Simulation summary

r2SCAN ΔSCF on r2SCAN+rVV10 geometries run on hydroxyl-covered wurtzite-type ZnO(0001) bearing 5.6 bridge-bonded OH groups per square nanometer, S atom (bonded to 2 H, and to Zn of the surface) of intact adsorbed H2S, adsorption density 0.92 nm⁻² (remark: its lab check passed, but had no case like this; the slab has an unscreened polarization field; the slab's own field lowers the top's lines by roughly 0.2 eV against the substrate's; at best metastable, as a reacted form is lower; a bond of the surface opens) finished: core-level S 2p3/2 binding energy (from the vacuum level of the adsorbate-free surface, calibrated to one measured line) = 167.86 eV
PBEsol on HSE06 geometries run on germanium, nitrogen-gallium pair (N_{Ge}–Ga_{Ge}), at the measured lattice, charge -1, spin 1/2, about C3v symmetry, nucleus: Ge with 1 N at 2.08 Å and 3 Ge at 2.50 Å, with the most spin, mean of 3 alike (remark: the cell is far too small for this state; sensitive to the k-mesh) finished: net spin on the atom (in its Voronoi cell) = 0.052 electrons
HSE06 at r2SCAN's lattice run on elemental silicon, lithium-platinum pair (Li_{i}–Pt_{Si}), defect charge -1, Cs point symmetry (remark: the ground state's spin is unsure) finished: bond length Li-Pt (at the defect, 64-site cell, one k-point) = 2.434 Å
ωB97M-V//ωB97X-D3(BJ) run on gas-phase dissociative ionization e⁻ + PtHMe(cod) → PtMe(cod)⁺ + H + 2 e⁻, cod: 1,5-cyclooctadiene (remark: not checked against measurements) finished: thermochemical threshold energy at 0 K = 9.40 eV
PBEsol ΔSCF on HSE06 geometries run on amorphous Al2O3 on amorphous InGa3Zn2O8, added W atom (bonded to 5 O at 1.75 to 1.96 Å; 2.2 Å into the amorphous InGa3Zn2O8 from the interface) at W on Ga's site with added H (charge +4; 2.5 Å into the amorphous InGa3Zn2O8 from the interface) in a stack (remark: atoms' shifts narrowly missed their lab check; one small model of the interface; includes a wider rearrangement of the stack; an unsure alignment; a lower structure may be missing; a final state kept from drawing electrons into an empty level) finished: core-level W 4f7/2 binding energy (from the valence band maximum of amorphous InGa3Zn2O8, calibrated to one measured line) = 33.78 eV
transition-state theory with Eckart tunneling on PBE0-D3(BJ)//ωB97X-D3(BJ) run on the gas-phase ligand exchange VCl4 + SiH(CH3)3 → VHCl3 + SiCl(CH3)3 (remark: not checked against measurements) finished: log10 of the rate constant in cm³ molecule⁻¹ s⁻¹ (100 °C, high-pressure limit) = -24.2, log10 of the rate constant in cm³ molecule⁻¹ s⁻¹ (200 °C, high-pressure limit) = -22.2, log10 of the rate constant in cm³ molecule⁻¹ s⁻¹ (300 °C, high-pressure limit) = -20.8, log10 of the rate constant in cm³ molecule⁻¹ s⁻¹ (400 °C, high-pressure limit) = -19.8
LAK on r2SCAN geometries run on amorphous InGaZnO4, In atom (bonded to 5 O; 3.58 Å from the defect) at an O vacancy holding one H (charge -1; as H on metal; the missing O was bonded to 3 In and 1 Zn; nearest metals In at 1.7 Å, Zn at 1.7 Å, In at 2.1 Å, In at 2.5 Å and Ga at 3.6 Å) (remark: such values missed their lab check, which had only other elements; a learned potential made the glass; it may ionize in a larger cell; metals trap two of the electrons, and in HSE06 such forms are almost never as stable as charge +1) finished: quadrupole coupling C_Q of ¹¹⁵In = 218 MHz
r²SCAN run on added Ca atom in a-ZrO2, charge state q = +2, arithmetic mean over cells (remark: a learned potential made the glass) finished: Bader charge of Ca (at the start of migration) = 1.56 e, net spin moment (at the start of migration) = 0.0 μB, distance from Ca to its nearest atom (at the start of migration) = 2.20 Å, strain energy of the glass (at the start of migration) = 1.66 eV
RPBE//rev-vdW-DF2 run on elementary step Si2Cl6* → SiCl2SiCl3* + Cl* on C54-phase TiSi2(111) (Si termination) with Cl pre-adsorbed at 8.8 per nm², simulation cell of 1.36 nm² in the surface plane (remark: the layer has a lower arrangement that the search missed; the surface itself rearranges; counts from the reactant's rearranged layer; the search may have missed a lower arrangement of the layer; may include a further rebuilding of the surface; it binds differently on the clean surface) finished: energy of the transition state less that on the clean surface, both relative to the gas = 2.18 eV
r²SCAN run on interstitial-type O defect near the boundary of non-crystalline Al2O3 on non-crystalline InGaZnO4, 1.5 Å into the amorphous InGaZnO4 from interface 2, bonded to 1 In + 2 O at charge +2, bonded to 1 Al + 1 Ga + 1 In + 1 Zn at charge -2 (remark: one site in one model; its depth differs with its charge; the same calculation in HSE06 missed its lab check) finished: effective correlation energy U (charge 0) = 0.06 eV
HSE run on monoclinic HfO2 (P21/c), La on Hf's site next to W on Hf's site, charge +2, spin 1/2, about C1 symmetry finished: net spin on all the Hf atoms = -0.03 electrons, net spin on all the La atoms = 0.02 electrons, net spin on all the O atoms = 1.01 electrons, net spin on all the W atoms = 0.00 electrons
r2SCAN+rVV10 run on hydroxylated anatase TiO2(001), with 4.7 terminal OH per nm², C atom (bonded to H and 2 N) of intact adsorbed imidazole, coverage 0.78 per nm² (remark: the real surface's full reconstruction is left out) finished: bond length C-H = 1.08 Å, shortest bond length C-N = 1.33 Å, longest bond length C-N = 1.34 Å, height above the adsorbate-free surface's top heavy atom = 1.2 Å
B2GP-PLYP-D3(BJ)//ωB97X-D3(BJ) run on gaseous Ni(CO)3(py), name: tricarbonyl(pyridine)nickel (remark: not checked against measurements; another form is lower in this method; spin-contaminated) finished: adiabatic electron affinity (the anion is in loosely held pieces) = -0.02 eV, anion vertical detachment energy (the anion is in loosely held pieces) = 1.26 eV
r2SCAN-D4/SMD//B3LYP-D4 run on oxidation of the Ge–Si bond in GeH2(OH)-SiH3 (a cluster model of SiGe) by aqueous H2O2 in the presence of HCl, microsolvated by 3 additional waters, 1 M etchant with its components preassociated, oxidation via a stepwise route (remark: this method missed its lab check; no saddle was found, so a constrained structure stands in for it) finished: Gibbs energy of the second transition state relative to the separated reactants (Ge-Si breaks, 25 °C) = 74.3 kJ/mol
ωB97M-V/SMD//B3LYP-D4 run on second intermediate in the aqueous cleavage of the B-O bond of BF2-OSi(OH)3 (a cluster model of borosilicate glass) by water (helped by NH3), 3 further explicit waters, etchant at 1 mol/L, associative path; at this point: adduct finished: B-O Wiberg bond order (bond to the leaving group) = 0.63, intrinsic atomic orbital charge on the central B = 1.02 e, intrinsic atomic orbital charge on the leaving O = -0.76 e
r2SCAN+rVV10 run on non-crystalline La2Hf2O7, reaction Hf-O + NH3 → Hf-NH2 + H-O of one molecule with one Hf-O bond, at one 1.99 Å bond picked for a low product, with the attacked Hf bonded to 5 O, and the leaving O to 2 Hf and 2 La at angles of 95°, 124° and 127° to the bond, at the transition state (remark: a learned potential made the glass; other bonds change too; the attacked bond doesn't fully break; a higher saddle may lie on the way) finished: imaginary wavenumber with the rest of the glass held still = 616 cm-1, distance from the attacked Hf to the leaving O = 2.12 Å, distance from the attacked Hf to the molecule's N = 2.44 Å, distance from the molecule's N to the transferred H = 1.30 Å, distance from the leaving O to the transferred H = 1.16 Å
HSE run on an O vacancy with added S near the interface of amorphous SiO2 on amorphous InGaZnO4, 0.3 Å into the amorphous SiO2 from interface 1 (remark: one site in one model; its depth differs with its charge; this method missed its lab check) finished: isotropic S-33 hyperfine coupling of the atom with the most spin (charge state +3) = 20.5 MHz
HSE06 ΔSCF run on SiO2 on Si(001), added C atom (bonded to 3 H at 1.08 to 1.09 Å and 1 Si at 1.86 Å; 0.7 Å into the amorphous SiO2 from the interface) at a Si dangling bond (backed by three Si, a model of the Pb1 centre) with added CH3 (charge 0; 0.5 Å into the amorphous SiO2 from the interface) in a stack (remark: atoms' shifts narrowly missed their lab check; one small model of the interface) finished: core-level C 1s binding energy (from the valence band maximum of Si, calibrated to one measured line) = 283.06 eV
transition-state theory with Eckart tunneling on PBE0-D3(BJ)//ωB97X-D3(BJ) run on gas-phase ligand exchange SiH(N(CH3)2)3 + Zn(C2H5)2 → SiH(CH2CH3)(N(CH3)2)2 + Zn(N(CH3)2)(C2H5) (remark: not checked against measurements) finished: log10 of the rate constant in cm³ molecule⁻¹ s⁻¹ (100 °C, high-pressure limit) = -29.6, log10 of the rate constant in cm³ molecule⁻¹ s⁻¹ (200 °C, high-pressure limit) = -27.0, log10 of the rate constant in cm³ molecule⁻¹ s⁻¹ (300 °C, high-pressure limit) = -25.2, log10 of the rate constant in cm³ molecule⁻¹ s⁻¹ (400 °C, high-pressure limit) = -24.0
ωB97M-V/SMD//B3LYP-D4 with no outer waters run on VO(C3H3O4)(C3H4O4)(OH)⁺ (aq), distorted octahedral, singlet, ligand bound by 4 carboxyl O, protonated at carboxyl O ×3; ligand, in any protonation state: malonate finished: HOMO energy = -11.047 eV, LUMO energy (may be a diffuse state) = -1.604 eV, continuum solvation energy = -354.4 kJ/mol, dipole moment (about the center of mass) = 16.96 D
r2SCAN on HSE06 geometries run on hafnium(IV) silicate (I41/amd), lanthanum-fluorine pair (La_{Hf}–F_{O}), charge -1, spin 1/2, about Cs symmetry, nucleus: F with 1 Si at 1.85 Å, 1 Hf at 2.37 Å and 1 La at 2.42 Å, part of the defect, 1.85 Å from the atom with the most spin (remark: this charge is never the stable one) finished: net spin on the atom (in its Voronoi cell) = -0.001 electrons
r2SCAN+rVV10//rev-vdW-DF2 run on the reaction 2 Ni(tmeda)Cl2(g) + 13/3 Al(CH3)3(g) → Ni2Al3(s) + 4/3 AlCl3(g) + 2 tmeda(g) + 13/4 C2H4(g) + 13/2 CH4(g), tmeda: tetramethylethylenediamine (remark: this method missed its lab check, putting depositions too far uphill) finished: electronic reaction energy = -5.43 eV, reaction free energy with each gas at 1 bar (200 °C) = -8.88 eV, reaction free energy with each gas at 1 bar (300 °C) = -9.56 eV, reaction free energy with each gas at 1 bar (400 °C) = -10.22 eV
GGA-PBEsol run on nitrogen diffusion along the CSL heterointerface of Mo(110) and Ti-terminated TiN(111), coincidence-site match of 14:13 surface cells, θ = 0.8°, TiN strain 0.2%, -2.7% (remark: the same calculation in r2SCAN missed its lab check; an idealized interface) finished: energy of the substitutional N above the most stable state of N there = 2.70 eV, energy of the interstitial N above the most stable state of N there = 0.00 eV
r2SCAN+rVV10//rev-vdW-DF2 run on reaction SiH3N(CH3)2* → N(CH3)2* + SiH3* on Ru/Si-terminated CsCl-type RuSi(110) precovered with 4.1 N(CH3)2 per nm², simulation cell of 0.97 nm² in the surface plane (remark: the same calculation in rev-vdW-DF2 missed its lab check on clean surfaces' barriers; the saddle has no imaginary mode on a rigid slab; the surface itself rearranges; the layer rearranges into a higher form than its reference, and a lower one may exist; further bonds break past the saddle) finished: energy of the transition state relative to the gas-phase reactant = 0.68 eV, energy of the transition state less that on the clean surface, both relative to the gas = 1.85 eV